Q: What does rVV10 give for a neutral missing Se atom (site 2 of 5) in SnPt₂SSe₅ [P3m1, no. 156] (pure-element reservoirs, 36-atom supercell)?
A: The defect formation enthalpy ΔHf is 1.9 eV.

Q: What does r²SCAN+D3(BJ)-ATM give for BaSr₂Sc₂O₆ [I4/mmm, no. 139]?
A: The mean atomic volume is 16 Å³/atom.

Task: estimate the DFT-LDA result for the (110) surface of NbCu2Zn3 [P4/mmm] (6.0 Å film) (remark: doubtful).
Answer: average DOS within approximately ±0.2 eV of the Fermi level 0.690 states/eV per atom

Task: estimate the r2SCAN meta-GGA result for TiNb3Ir4Co4 [Imm2].
Answer: average DOS within approximately ±0.4 eV of the Fermi level 0.675 states/eV per atom and enthalpy of mixing ΔH_mix from the P63/mmc end members NbIrCo and TiIrCo -5.458 meV per atom

Task: estimate the r²SCAN+rVV10 result for Ni₅Si [P-62m, no. 189] (remark: doubtful: it includes the strain energy of another functional's geometry).
Answer: ΔEf -0.2 eV atom⁻¹

Task: estimate the HSE06 hybrid DFT result for Cr-site W in Mo₇Cr [R-3m, no. 166] (sublattice concentration 1/4).
Answer: energy of substitution -1.4 eV

Q: What does r2SCAN meta-GGA give for a neutral missing Pd atom (6-fold site) in Pd₅CuSe₈ [I-4m2, no. 119] (calculated in a cell of 28 atoms)?
A: The average DOS within approximately ±0.4 eV of the Fermi level is 0.525 states/eV per atom.

Q: What does BEEF-vdW give for Mg₆Y₆PdPtAg₂Al₂ [P-6, no. 174]?
A: The ΔEf is -0.5 eV atom⁻¹.

Q: What does r²SCAN+rVV10 give for CaAg₄Zn₂ [I4/mmm, no. 139]?
A: The ΔEf is -0.2 eV atom⁻¹.

Q: What does DFT (PBEsol) give for AgCu8 [R-3]?
A: The minimum optical phonon frequency ω_min at the Γ point (imaginary modes negative) is 90.24 1/cm.

Q: What does PET-OMat-S (machine-learned potential) give for Ge substituting for Bi (site 2 of 2) in Bi3Se4 [R-3m] (1 in 12) (remark: doubtful: it includes the strain energy of another functional's geometry)?
A: The energy of substitution is -0.2 eV.

Q: What does DFT-LDA give for a neutral Ag-on-S antisite defect (5-fold site) in Ag₃Bi₃ZrS₈ [R-3m, no. 166] (pure-element reservoirs, 30-atom supercell) (remark: doubtful: it includes the strain energy of another functional's geometry)?
A: The defect formation enthalpy ΔHf is 2.4 eV.